{"compound": "Mg2In9Ga", "space_group": "P4/mmm", "method": "r²SCAN", "imaginary part of the interband dielectric function at 3 eV": 4.1, "imaginary part of the interband dielectric function at 5 eV": 0.93}
{"compound": "Li3USn2Se6", "space_group": "C2/m, No. 12", "method": "r²SCAN", "V/N [Å^3/atom]": 24.2}
{"compound": "MgInTiS4", "space_group": "Imma", "method": "HSE06", "computed lowest direct bandgap [eV]": 1.82}
{"compound": "Zr4GeC2Bi", "space_group": "P-6m2, No. 187", "method": "r²SCAN", "bulk modulus B0 [GPa]": 136}